Cd2CoO4 (P21/c) / r²SCAN+U / hole effective mass at 25 degrees from the crystallographic a direction: 1.9 m_e / m*_h,b: 3.6 m_e / hole effective mass at 4° from [101]: 4.5 m_e
BaCoRhO6 (P1) / r²SCAN+U shifted to the HSE06 gap / n (λ = 589 nm, E at 24° to a): 2.71 / n(589 nm) at 34° from the b axis: 3.03 / principal index of refraction at λ = 589 nm with vibration direction 42° from c: 3.66
Sc2CuSi (P21/m) / DFT-r2SCAN / magnetic moment: 0.2 μB/atom
LiGeN (P63mc) / r²SCAN+rVV10 / energy separation between the two highest valence bands: 1.33 eV